DFT results

Crystal & System & Method & Remark & a_iso(¹¹⁹Sn) [MHz] & Anisotropic ¹¹⁹Sn hyperfine coupling constant b (A∥ = a + 2b) [MHz] \\
\hline
tetragonal rutile O2Sn & Sb_Sn-Ga_Sn associate, charge +1, spin 1/2, about Cs symmetry, nucleus: Sn with 6 O at 2.03 to 2.21 Å, 2.21 Å from the atom with the most spin & r2SCAN on HSE06 geometries & the isotropic part lacks core polarization & 114 & 5.50 \\